DFT results

compound & space group & method & remark & result \\
\hline
magnesium zinc selenide MgZn4Se5 & No. 82 & r2SCAN meta-GGA & - & hole mass (harmonic mean over directions) 0.332 m_e \\
Al4PAs3 & No. 115 & r2SCAN+D3(BJ) & - & hole mass (harmonic mean over directions) 0.290 m_e \\
Na3Ag2AuF6 & C2/m & GGA-PBEsol & doubtful & hole mass (harmonic mean over directions) 5.713 m_e \\
SrN3Br & No. 11 & vdW-DF-cx & doubtful & hole mass (harmonic mean over directions) 1.103 m_e \\
lithium selenogallate (LiGaSe2) & No. 122 & GGA-PBEsol & - & hole mass (harmonic mean over directions) 0.430 m_e; shear modulus (Hill average) 17.07 GPa; Young's modulus (Hill average) 44.63 GPa; elastic constant C11 54.11 GPa; elastic constant C12 25.57 GPa \\
indium gallium yttrium nitride InGaY2N4 & No. 160 & DFT-LDA & - & hole mass (harmonic mean over directions) 0.424 m_e \\
CsRbLi2TiSe4 & No. 3 & r2SCAN meta-GGA & - & hole mass (harmonic mean over directions) 1.019 m_e \\
lithium yttrium telluride LiYTe2 & No. 166 & GGA-PBEsol & - & hole mass (harmonic mean over directions) 0.456 m_e; shear modulus (Hill average) 21.99 GPa; Young's modulus (Hill average) 54.86 GPa; elastic constant C11 73.76 GPa; elastic constant C12 20.65 GPa \\
Mg2ZnCd3Se3Te3 & No. 8 & GGA-PBEsol & - & hole mass (harmonic mean over directions) 0.217 m_e; shear modulus (Hill average) 15.33 GPa; Young's modulus (Hill average) 41.22 GPa; highest zone-centre vibration of the computed cell 238.2 cm⁻¹; energy of mixing from MgCdSeTe and ZnCdSeTe in the R3m structure -0.266 meV/atom; Poisson's ratio (Hill average) 0.345 \\
AgInSe2O8 & No. 12 & GGA-PBEsol & doubtful & hole mass (harmonic mean over directions) 3.343 m_e \\
strontium aluminate (SrAl2O4) & No. 40 & r2SCAN meta-GGA & doubtful & hole mass (harmonic mean over directions) 1.947 m_e \\
InAlS2 & Ima2 & OFR2 & - & hole mass (harmonic mean over directions) 0.526 m_e \\
AsSBr & No. 2 & DFT-LDA & doubtful & hole mass (harmonic mean over directions) 0.732 m_e \\
GeSi9 & No. 44 & GGA-PBEsol & - & hole mass (harmonic mean over directions) 0.206 m_e; shear modulus (Hill average) 60.85 GPa; Young's modulus (Hill average) 149.4 GPa; Poisson's ratio (Hill average) 0.227; Vickers hardness (empirical estimate) 9.188 GPa \\
KNaMg2Ge4O10F2 & No. 12 & GGA-PBEsol & doubtful & hole mass (harmonic mean over directions) 3.113 m_e \\
Ga3AlBP5 & Imm2 & r2SCAN meta-GGA & - & hole mass (harmonic mean over directions) 0.269 m_e \\
lithium calcium arsenide LiCaAs & No. 194 & GGA-PBEsol & - & hole mass (harmonic mean over directions) 0.197 m_e \\
SrPbTi2SnO8 & No. 8 & r2SCAN-L & - & hole mass (harmonic mean over directions) 1.023 m_e \\
BaSr2In3Sn3H3 & R3 & r2SCAN meta-GGA & - & hole mass (harmonic mean over directions) 0.089 m_e; highest zone-centre vibration of the computed cell 1120 cm⁻¹; energy of mixing from BaInSnH and SrInSnH in the P3m1 structure 0.502 meV/atom \\
rubidium lanthanum bismuth sulfide Rb2LaBiS4 & No. 10 & DFT-LDA & - & hole mass (harmonic mean over directions) 0.578 m_e \\
Hg2C2P3N & No. 4 & DFT-LDA & - & hole mass (harmonic mean over directions) 0.395 m_e \\
CdZn3S2Se2 & No. 38 & r2SCAN meta-GGA & - & hole mass (harmonic mean over directions) 0.370 m_e \\
yttrium palladium arsenide YPdAs & No. 216 & r2SCAN meta-GGA & - & hole mass (harmonic mean over directions) 0.113 m_e \\
PbLaKSeTe2 & No. 63 & GGA-PBEsol & - & hole mass (harmonic mean over directions) 0.628 m_e; shear modulus (Hill average) 6.20 GPa; Young's modulus (Hill average) 16.38 GPa; Poisson's ratio (Hill average) 0.322; longitudinal speed of sound in a polycrystal 2.067 km/s \\
Br4ICl3 & No. 44 & r2SCAN+D3(BJ) & - & hole mass (harmonic mean over directions) 1.505 m_e; shear modulus (Hill average) 5.56 GPa; Young's modulus (Hill average) 14.23 GPa; highest zone-centre vibration of the computed cell 275.4 cm⁻¹; energy of mixing from BrCl and BrI in the Cmcm structure -17.26 meV/atom; Poisson's ratio (Hill average) 0.279 \\
BiSb3S4Te2 & No. 6 & r2SCAN+D3(BJ) & - & hole mass (harmonic mean over directions) 0.491 m_e; shear modulus (Hill average) 15.86 GPa; Young's modulus (Hill average) 39.71 GPa; highest zone-centre vibration of the computed cell 281.5 cm⁻¹; Poisson's ratio (Hill average) 0.252 \\
beryllium gold tin sulfide BeAu2SnS4 & No. 82 & AK13 & - & hole mass (harmonic mean over directions) 0.694 m_e \\
CaTlSCl & No. 160 & DFT-LDA & - & hole mass (harmonic mean over directions) 0.572 m_e; shear modulus (Hill average) 16.63 GPa; Young's modulus (Hill average) 43.57 GPa; elastic constant C11 61.72 GPa; elastic constant C12 27.02 GPa \\
RbGaSbH & No. 156 & TASK & doubtful & hole mass (harmonic mean over directions) 0.157 m_e \\
Ag2ZnGeSe3S & No. 8 & HSE06 hybrid DFT & - & hole mass (harmonic mean over directions) 0.303 m_e; energy of mixing from Ag2ZnGeS4 and Ag2ZnGeSe4 in the I-42m structure 2.893 meV/atom \\
Tl2PdF3Br & Amm2 & r2SCAN meta-GGA & doubtful & hole mass (harmonic mean over directions) 2.350 m_e \\
Pb2GeS2Se & No. 139 & r2SCAN meta-GGA & - & hole mass (harmonic mean over directions) 0.152 m_e \\